Calculated properties

CsRbAg4I6 (space group No. 38) by GGA-PBEsol -> me* 0.26 m_e